DFT results

The (010) surface of WMoGe4 in Cmmm (4.1 Å film) was studied in GGA-PBEsol, where its work function equals 4.5 eV. Within HSE, the P(C) defect (next to 2 Mo, 1 Ti and 3 Zr) in MoTiZr2C4 in P-1, No. 2 (site fraction 1/16) is found to have a mean density of states in a window of roughly ±0.4 eV centred on E_F of 0.204 states/eV per atom. Within r²SCAN, the (100) surface of MgRh2Zn2 in P4/mbm (6.9 Å film) is found to have a surface energy per unit area of 1.7 J/m². Pd5Se4 in P2_1/c, No. 14 was studied in vdW-DF2 (remark: doubtful: it includes the strain energy of another functional's geometry), where its ΔE_f equals -0.1 eV/atom. The Ti(Y) defect (15-fold site) in Mn5Si3-type Y5Si3 (site fraction 1/20) was studied in r²SCAN, where its mean density of states in a window of roughly ±0.4 eV centred on E_F equals 0.600 states/eV per atom. Within BEEF-vdW, the Bi(Si) defect in zinc orthosilicate-V (site fraction 1/4) is found to have a ΔE_sub of 6.0 eV. CrIn2TeO8(010) in Cmmm, No. 65 (film 3.4 angstroms in thickness) was studied in r2SCAN+rVV10, where its computed band gap E_g equals 0.3 eV. PtCu3Al in R3m was studied in r²SCAN, where its unit cell dimension a equals 2.696 Å and its unit-cell edge length c equals 31.13 Å. Within HSE, La4SbN2 in Cmcm, No. 63 is found to have a ΔE_f of -1.2 eV/atom. Within rVV10, Sc5CN4(110) in I4/m, No. 87 (film 10.1 angstroms in thickness) is found to have a work function of 3.9 eV. Within rMS-RPBEl, Hg substituting for Ga in Ba2InGaO5 in Ima2 (1 in 4) (remark: doubtful: the moment doesn't fit the electron count, so bands are partly filled on this k-mesh) is found to have a net spin magnetisation per cell of 0.778 μ_B and a maximum spin magnetic moment on a single atom of 0.099 μ_B. ordered CuIn0.5Al0.5Te2(100) in I-42m, No. 121 (film 9.1 angstroms in thickness) was studied in WC, where its electron affinity χ equals 3.8 eV. Al3Au2NiZrSc2(010) in Amm2, No. 38 (film 12.5 angstroms in thickness) was studied in HSE, where its computed band gap E_g equals 0.0 eV. Within GGA-PBEsol, ZnTiZr4 in P4/mmm, No. 123 is found to have an incompressibility of 103 GPa. ordered Sr0.25Ca0.75ZrO3 in Pm, No. 6 was studied in r²SCAN, where its median optical excitation energy equals 8.800 eV and its SrZrO3–CaZrO3 mixing energy (Pnma endmembers as reference) equals 7.044 meV/atom. The neutral v(Cr) defect (site 1 of 2) in Zr2TiCr2N5 in R3m, No. 160 (calculated in a cell of 40 atoms) was studied in HSE (remark: not the ground state), where its maximum spin magnetic moment on a single atom equals 2.374 μ_B.